Computed values

Q: What does DFT-r2SCAN give for a (001)-oriented surface of plutonium ditelluride (PuTe2) (P4/nmm, tetragonal) (8.7 Å film)?
A: The mean density of states in a window of roughly ±0.2 eV centred on EF is 1.009 states/eV per atom, the spin polarisation near the Fermi level is 87.37 % and the largest local magnetic moment (spin contribution) is 5.147 μB.

Q: What does rev-vdW-DF2 give for LaPdCuSn2 (P4/nmm)?
A: The mean density of states in a window of roughly ±0.2 eV centred on EF is 0.420 states/eV per atom.

Task: estimate the DFT-PBEsol result for the (11-20) surface of Ti2GeN (R-3m) (9.0 Å film).
Answer: WF 3.43 eV

Task: estimate the SG4 result for the point defect Au(Ag) (next to 10 Ag and 2 Pd) in Ag7Pd2 (P-31m, trigonal) (1 in 21).
Answer: energy of substitution -0.17 eV

Task: estimate the DFT-r2SCAN result for a (110) thin film of PbPtHf (about 11 Å thick, with Sn for the outermost Pb).
Answer: mean density of states in a window of roughly ±0.2 eV centred on EF 0.380 states/eV per atom

Task: estimate the r2SCAN+SOC result for the (001) Ti4CSb2 surface (I4/mmm, tetragonal) (21.0 Å film).
Answer: WF 3.69 eV

Q: What does DFT-HSE06 give for Ti3PtC2 (P63/mmc)?
A: The mean density of states in a window of roughly ±0.4 eV centred on EF is 0.396 states/eV per atom.

Task: estimate the DFT-HSE06 result for the point defect Ca(Ba)[0] in Ca2Ba2As2O (I4/mmm, tetragonal) (35-atom cell, from the pure elements) (remark: doubtful: it includes the strain energy of another functional's geometry).
Answer: formation energy E_f 0.23 eV

Q: What does DFT-r2SCAN give for the point defect Te(i)[0] in Hg2CdSeTe2 (Imm2, orthorhombic) (30-atom cell, from the pure elements)?
A: The formation energy E_f is 1.16 eV.

Q: What does DFT-r2SCAN give for the point defect V(Pd)[0] (site 3 of 5) in In3Pd12W (P4/mmm, tetragonal) (32-atom cell)?
A: The average outward relaxation of the first-neighbor shell around the defect is -0.018 Å and the largest atomic shift in the host crystal is 0.039 Å.

Task: estimate the SevenNet-0 (machine-learned potential) result for the (11-20) In3Pd4Mg2 surface (P-3m1, trigonal) (9.1 Å film).
Answer: γ_surf 0.70 J/m^2

Task: estimate the DFT-PBEsol result for NiPdNa2O4 (P2/m, monoclinic).
Answer: mean density of states in a window of roughly ±0.4 eV centred on EF 0.351 states/eV per atom, spin polarisation near the Fermi level 26.90 %, G_Hill 60.13 GPa, VRH Young's modulus 154.5 GPa, largest local magnetic moment (spin contribution) 1.409 μB and VRH Poisson's ratio 0.284